DFT results

Formula; Space group; Theory; Remark; Alloy formation enthalpy from the P4/mmm parent compounds AuAg2Sn and CuAg2Sn [meV per atom]
Sn3Ag6Au2Cu; C2/m, #12; DFT (LDA); doubtful: it includes the strain energy of another functional's geometry; 5.062
Cu2AuAg6Sn3; C2/m; DFT-r2SCAN; doubtful: the cell and its end members may not have kept one structure; 6.496